C<sub>2</sub>GaGeV<sub>4</sub> (P-6m2)
functional: PET-OMat-S (machine-learned potential)
softest optical mode frequency at q = 0 (negative if unstable): 105.9 cm^-1

K<sub>3</sub>ORb<sub>3</sub>S<sub>2</sub> (Fmm2)
functional: DFT (r2SCAN)
softest optical mode frequency at q = 0 (negative if unstable): -45.07 cm^-1
ε<sub>∞</sub> (isotropic average): 3.543
direction-averaged n(0): 1.882

ordered Sn<sub>0.6</sub>Ge<sub>0.2</sub>Si<sub>0.2</sub> (R3m)
functional: SevenNet-l3i5 (machine-learned potential)
softest optical mode frequency at q = 0 (negative if unstable): 25.55 cm^-1

ordered BaTe<sub>0.75</sub>S<sub>0.25</sub> (Pm-3m)
functional: r2SCAN+D3(BJ)
softest optical mode frequency at q = 0 (negative if unstable): 22.45 cm^-1
ε<sub>∞</sub> (isotropic average): 5.153
direction-averaged n(0): 2.270
signed birefringence (n<sub>ε</sub> − n<sub>ω</sub>): 0.000